Computed values

rVV10 run on WHfS2Se2 (space group P-3m1) finished: formation enthalpy = -0.9 eV per atom
GGA-PBEsol run on Cd4MgSTe4 (space group I-4m2) finished: cell volume per atom = 32 Å³/atom